Q: What does DFT-HSE06 give for V₄FeS₈ in F-43m?
A: The net magnetic moment μ is 0.46 Bohr magnetons per atom.

Q: What does DFT-PBEsol give for Zn₆WTeN₈ in Pm (+1.2% uniaxial deformation along [001])?
A: The atomic volume is 12.4 Å³ per atom.

Task: estimate the HSE06@PBE result for Ga2Al3NP4 in Cm.
Answer: calculated band gap Eg 1.85 eV

Q: What does DFT-PBEsol give for PbSi₃CGe₃ in Pmm2 (biaxially strained by -1% in the (100) plane)?
A: The atomic volume is 19.2 Å³ per atom.